Calculated properties

orthorhombic ordered Hf0.25Zr0.75O2 (C222, no. 21), under biaxial strain of +3% in the (100) plane, other dimensions fixed by r2SCAN meta-GGA → electron effective mass m* 0.70 m₀
monoclinic ordered Sn0.25Ge0.25Si0.5O2 (P2/m, no. 10), under biaxial strain of +1.5% in the (001) plane by DFT-LDA → electron effective mass m* 0.30 m₀